Calculated properties

gaseous W(CO)4(PMe3)⁻, doublet, anion of: tetracarbonyl(trimethylphosphine)tungsten | ωB97X-D3(BJ) | shortest W–C bond length (central atom to ligand) 1.936 angstrom | longest W(center)–C(ligand) distance 2.023 angstrom | W-P internuclear distance 2.426 angstrom | smallest angle subtended at tungsten by two bonded carbon atoms 91 ° | widest C–W–C angle 159 ° | smallest angle subtended at tungsten by its carbon and phosphorus neighbours 86 °